formula & space group & system & method & remark & result \\
\hline
Fe$_{2}$BaSe$_{4}$(101) surface & I4/m & 4.3 Å film & r²SCAN & not the ground state; doubtful & surface formation energy 0.4 J m⁻² \\
AuNaGe & Imm2 & - & GGA-PBEsol & - & density of electronic states g(E) within roughly 0.4 eV on either side of the Fermi level 0.285 states/eV per atom \\
Bi3SeS3 & P21/m & Sb substituting for Se, 1 in 4 & HSE06 & doubtful & substitution energy 0.4 eV \\
Ag$_{2}$PdCa$_{3}$ & P4/mmm & nickel substitutional on palladium (Ni$_{\mathrm{Pd}}$), 1 in 4 & AM05 & - & density of electronic states g(E) within roughly 0.4 eV on either side of the Fermi level 0.584 states/eV per atom \\
ZnGaInO$_{4}$ & R3m & strontium substitutional on indium (Sr$_{\mathrm{In}}$), 1 in 4 & HSE06 & doubtful: it includes the strain energy of another functional's geometry & substitution energy 0.8 eV \\
ZrSe$_{2}$I$_{2}$ & C2/m & nanosheet, 2 layers & HSE03+SOC & - & EA 4.3 eV \\
ordered CrW$_{0.5}$Mo$_{0.5}$C$_{2}$ & Pmm2 & nickel substitutional on chromium (Ni$_{\mathrm{Cr}}$) (site 2 of 2), 1 in 8 & HSE06 & - & density of electronic states g(E) within roughly 0.4 eV on either side of the Fermi level 0.219 states/eV per atom \\
Ca6MgGa & C2/m & Al substituting for Ga, 1 in 4 & HSE06 & - & substitution energy 0.4 eV \\
Pd$_{3}$Se$_{2}$(0001) surface & R32 & 5.2 Å film & HSE06 & - & WF 5.5 eV \\
ZnKAs & P$\bar{6}$m2 & sulfur substitutional on arsenic (S$_{\mathrm{As}}$), 1 in 12 & GGA-PBEsol & - & calculated widest gap in the density of states around E$_{F}$ 0.329 eV; calculated energy gap between occupied and unoccupied states 0.000 eV \\
Cu$_{2}$CaAs$_{2}$ & P$\bar{3}$m1 & germanium substitutional on arsenic (Ge$_{\mathrm{As}}$), 1 in 18 & GGA-PBEsol & - & density of electronic states g(E) within roughly 0.4 eV on either side of the Fermi level 0.560 states/eV per atom \\
ordered Ga$_{0.5}$Al$_{0.5}$P$_{0.25}$As$_{0.75}$ & Pmm2 & - & GGA-PBEsol & doubtful & effective mass of electrons 0.16 m₀ \\
MgBaSi & Pnma & - & rSCAN & - & formation energy from the elements -0.4 eV/atom \\
InHf$_{2}$Mg & P4/mmm & - & HSE06 & - & density of electronic states g(E) within roughly 0.4 eV on either side of the Fermi level 0.654 states/eV per atom \\
Zn$_{2}$Pd$_{3}$O$_{8}$(100) surface & C2/m & 9.4 Å film & HSE06 & - & calculated E$_{g}$^dir 3.163 eV \\
ordered Rb$_{0.5}$K$_{0.5}$CdAs & P4mm & strontium substitutional on rubidium (Sr$_{\mathrm{Rb}}$), 1 in 4 & r²SCAN & - & cell length a 4.649 Å; cell parameter along the c axis 7.953 Å; average bond length at the dopant site (9 nearest neighbors) 3.422 Å; volumetric strain based on volume per atom -0.480 % \\
AsSeCl & P2$_{1}$/m & - & evGW0@r2SCAN & - & calculated E$_{g}$^dir 1.755 eV \\
TaMnFeSn & F-43m & (110) surface, 8.6 Å film & HSE06 & - & largest local magnetic moment (spin contribution) 3.998 μB \\
Ag$_{2}$Te$_{3}$(010) surface & Immm & 4.3 Å film & r2SCAN+D3(BJ) & - & calculated bandgap energy 0.0 eV \\
GaIn$_{6}$N$_{7}$ & R$\bar{3}$ & - & r2SCAN+D3(BJ)-ATM & - & formation energy from the elements 0.0 eV/atom \\
Hf$_{2}$Se$_{3}$ & P2$_{1}$/m & - & GGA-PBEsol & - & calculated bandgap energy 0.0 eV \\
TaHf$_{2}$VC$_{4}$ & R$\bar{3}$m & niobium substitutional on hafnium (Nb$_{\mathrm{Hf}}$), 1 in 8 & r²SCAN & - & substitution energy 0.9 eV \\
Pt4CuAl3 & Fmmm & (100) surface, 4.0 Å film & HSE06 & - & density of electronic states g(E) within roughly 0.2 eV on either side of the Fermi level 0.357 states/eV per atom \\
fluorite-type PtAl2 & Fm-3m & (311) surface, 7.1 Å film & GGA-PBEsol & - & WF 4.5 eV \\
SnGe$_{2}$(001) surface & Imma & 6.0 Å film, hydrogen-capped & HSEsol & doubtful: this k-mesh is coarse for a metal & EA 3.4 eV \\
NbNa$_{3}$Se$_{4}$(001) surface & I$\bar{4}$3m & 14.7 Å film & r²SCAN & - & EA 4.4 eV \\
Ni$_{9}$Ti$_{2}$Zr(0001) surface & R$\bar{3}$m & 6.2 Å film & r²SCAN & - & surface formation energy 2.5 J m⁻² \\
ZnSc$_{4}$ & I4/mmm & - & HSE06 & doubtful: it includes the strain energy of another functional's geometry & formation energy from the elements -0.1 eV/atom \\
Ni$_{2}$Pt & - & thin film exposing the (001) face, about 11 Å thick, with Fe for the outermost Ni & GGA-PBEsol & - & WF 5.2 eV \\
LiKSO$_{4}$ & P6$_{3}$ & chlorine substitutional on oxygen (Cl$_{\mathrm{O}}$) (2-fold site), 1 in 24 & vdW-DF-cx & - & total magnetic moment per cell 1 μB; largest local magnetic moment (spin contribution) 0.363 μB \\
V$_{2}$Sc$_{2}$O$_{7}$(010) surface & C2/m & 13.3 Å film & r²SCAN & - & EA 3.3 eV \\
Na2Li2HfO4 & C2/m & (001) surface, 6.1 Å film & r²SCAN & doubtful: two programs disagree under PBEsol & calculated E$_{g}$^dir 3.680 eV \\